First-principles data

zirconium carbide (ZrC) (space group Fm-3m), Bi impurity, rich limits set by the pure elements or spontaneous vacancies, ignoring other compounds by RPBE on r2SCAN geometries (remark: the same calculation in r2SCAN missed its lab check; this route is in doubt) → equilibrium activation energy of diffusion by Zr vacancies, from its most stable site (Zr-rich) 9.72 eV, equilibrium activation energy of diffusion by Zr vacancies, from its most stable site (C-rich) 8.09 eV